Simulation summary

crystal, symmetry, functional, remark, net magnetic moment [μB/atom]
CrNi5, F-43m, PBEsol, not the ground state, 0.21